According to r2SCAN+rVV10, 2H-MoSe2 (P63/mmc) with Fe on 4.17% of the Mo sites (6.7×10²⁰ cm⁻³) (bulk layered crystal, periodic array of neutral dopants, at the undoped r2SCAN+rVV10 lattice, site symmetry mm2) (remark: not checked against measurements; another form is close in energy, and other methods may prefer it) has an average relative lattice constant change expected on relaxing the supercell of -0.036 %, a Δc/c upon cell relaxation of -0.187 %, a basal-plane strain upon cell relaxation of 0.040 %, a Δa/a per unit doping concentration of -0.54 Å3 and a theoretical lattice-strain contribution to the doping-induced band gap change of -0.010 eV.
At the transition-state theory with Eckart tunneling on ωB97M-V//ωB97X-D3(BJ) level, the gas-phase reaction Rh[MeC(NMe)2](CO)2 + Br → Rh(CH3NC(CH2)NCH3)(CO)2 + HBr (Me-amd: N,N'-dimethylacetamidinate) (remark: not checked against measurements; the pair may be trapped as a complex) shows a log10 of the high-pressure-limit rate constant (cm³ molecule⁻¹ s⁻¹) at 100 °C of -19.4, a log10 of the high-pressure-limit rate constant (cm³ molecule⁻¹ s⁻¹) at 200 °C of -17.9, a log10 of the high-pressure-limit rate constant (cm³ molecule⁻¹ s⁻¹) at 300 °C of -16.9 and a log10 of the high-pressure-limit rate constant (cm³ molecule⁻¹ s⁻¹) at 400 °C of -16.1.
At the ωB97M-V//r2SCAN+rVV10 level, AlEt3 adsorbed on bare bixbyite In2O3(111) (molecular adsorption, coverage 0.56 nm⁻²) (remark: not checked against measurements; counts from the monomer, though the vapour can be largely dimers; at best metastable, as a reacted form is lower in r2SCAN+rVV10) shows an adsorption energy, defined as E(adsorbate/surface) − E(surface) − E(free adsorbate) of -2.64 eV.
At the HSE06-D3(BJ)//r2SCAN+rVV10 level, the reaction GeH4(g) → GeH3* + H* (dissociative adsorption; GeH3 goes to the Al adatom and H to the N rest atom) at an adatom and the nearest rest atom (bare Al and bare N) on AlN(000-1)-(2×2)-Al_ad, clean surface (slab model with a 1.00 nm² lateral cell) (remark: not checked against measurements; other bonds change too; the product isn't quite the equation's) shows a product energy referenced to the separated reactants of -2.30 eV.
At the r2SCAN+rVV10 level, one H2 molecule on free-standing monolayer 1H-MoSe2 with a vacancy of one Mo and three of its Se neighbours (cut from the upper face) (dissociated and chemisorbed) (remark: the defect has reconstructed, with an atom moved to another site; one such state, which may not be the lowest) shows a net spin magnetic moment μs of 0.00 μ_B.
According to r2SCAN molecular dynamics, the recoil ejection of HfF from the surface of hydroxylated monoclinic HfO2(001), with 7.6 bridging OH per nm², then modified (added HF: 0.9 per nm²) (HfF recoiling as a unit along the outward normal, bound to the surface by 6 Hf–O bonds, its Hf initially 1.90 Å below the uppermost atom, 1.06 nm² supercell at 0 K) (remark: not checked against measurements; it probably comes clear as an ion, and the cost of making it neutral is counted; may be off, as the trajectory didn't conserve energy well; it passes close to another atom; the threshold for a recoil of one of its atoms alone could be quite different) has a critical recoil energy for the Hf to be ejected as HfFO(OH)2 of 17.7 eV.
At the DFT (r2SCAN) level, nitrogen in an interstitial position in m-ZrO2 (net magnetization 1 μB (q = 0), 0 μB (q = -1), metastable geometry for q = 0) (remark: one charge is never the lowest (negative U); the host also self-traps holes; such energies were too low in their lab check) shows a photon energy of vertical emission on hole capture at charge -1, if radiative of 0.46 eV and an E_opt (vertical), hole photoionization to the valence band from charge 0 of 3.17 eV.
At the DFT-PBEsol level, Zn+Ge co-substituted AlN in the zinc blende structure (cation site fractions: Zn 25%, Ge 25%) (fully relaxed Al24Zn12Ge12N48 supercell, one special quasi-random structure) (remark: not checked against measurements) shows a ΔE vs. wurtzite (B4) of 6.5 meV per formula unit.
According to r2SCAN+rVV10, the band of the antisymmetric deformation of CH3 bonded to Si (4 modes per cell) at the reacting site after the step O-H* + SiMe3(NEt2) → O-SiMe2(NEt2)* + CH4 on amorphous SiO2 with 4.1 OH/nm² (computational cell 1.5 nm² in area) (remark: such values missed their lab check in r2SCAN+rVV10; one small patch, and a learned potential made the glass; the product may have lower forms) has an ω_harm (lowest mode of the band) of 1429 cm⁻¹ and a max. harmonic freq. in the band of 1445 cm⁻¹.
According to ωB97M-V/SMD//B3LYP-D4, the reaction of HF(aq) with the low-k SiOCH model cluster Si(CH3)(OH)2-CH3 that cleaves the Si–C bond (dissociative route in 1 M etchant with 3 extra explicit solvent waters) (remark: this method missed its lab check) has an electronic energy of the reactant complex relative to the isolated reactants of -32.1 kJ/mol, an electronic energy of the first transition state relative to the separated reactants (Si-C breaks and 3 H transfers) of 113.1 kJ/mol, an electronic energy of the intermediate relative to the separated reactants (with the bond broken and nothing in its place) of 77.6 kJ/mol and a ΔE_elec of the product complex vs. separated reactants of -148.4 kJ/mol.
At the r2SCAN+rVV10 level, Pt_6 adsorbed on the (2×1) O/W(110) surface with 0.50 ML O in triply coordinated sites (energetically best mounded or standing shape) shows a shortest Pt-Pt bond length in the cluster of 2.51 Å, a shortest distance to a surface O atom of 2.14 Å, a cluster charge by Bader (QTAIM) partitioning of -1.99 e, a net Hirshfeld spin moment of the cluster of 0.8 μ_B and an E_adh, frozen free-cluster reference (positive = bound) of 16.83 eV.
According to HSE06-D3(BJ)//r2SCAN+rVV10, the reaction Y* + 3 F* + 2 Si(CH3)3(OCH3)(g) → Y vacancy + YF(OCH3)2(g) + 2 SiF(CH3)3(g) at a top Y atom (originally bonded to 3 O and 3 F) on fluorinated bixbyite Y2O3(111) with 3.1 F/nm² (periodic surface cell, 1.94 nm² in area) (remark: r2SCAN+rVV10 missed its lab check on which materials etch) has an overall reaction energy per atom removed of 8.60 eV.
According to HSE06 on r2SCAN geometries, a Zn atom (bonded to 4 O and 1 H; to 4 O without the defect; 1.82 Å from the defect) at interstitial H (charge -1; as H on metal; nearest metals Zn at 1.7 Å, Zn at 1.8 Å, Ga at 3.0 Å, Ga at 3.1 Å and Ga at 3.1 Å) in non-crystalline Ga-Zn oxide of metal composition Ga:Zn = 1:1 (remark: such values missed their lab check; a learned potential made the glass; usually not the lowest form at this charge; the sign means little, as η is near 1) has a C_Q (e²qQ/h) of ⁶⁷Zn of 23.9 MHz.
According to HISS, the O-decorated V_N near the interface between Si3N4 and the polar GaN surfaces (1.4 Å into amorphous Si3N4 from interface 2 (N face, (000-1), of GaN)) (remark: one site in one model; a metastable level in HSE06; the same calculation in HSE06 missed its lab check) has an E(+1/0) − EV, with EV of GaN of 3.98 eV and an E(0/-1) − EV, with EV of GaN of 1.63 eV.
At the r2SCAN+rVV10 level, the etch step HCl(g) → Cl (on 1 Zn) + H (on 1 S), with the surface's Zn-S parted (HCl splitting its H-Cl bond, starting over Zn and S) on bare zinc-blende ZnS(110) (simulation box with 1.22 nm² in-plane area) shows a scissile Cl–H bond length in the transition structure of 1.67 Å and a TS imaginary frequency (lower bound) of 237 cm⁻¹.
According to DFT (r2SCAN), the bound Cl–vacancy pair, with the vacancy on the Ni site, in Ni2 Si1 (Pnma, #62) (lowest-energy Ni site, Cl coordinated by 8 Ni, one Si atom moved from its own sublattice to the Ni sublattice) has a Cl Bader charge of -0.61 e and a chlorine atomic volume V from Bader partitioning of 13.7 Å3.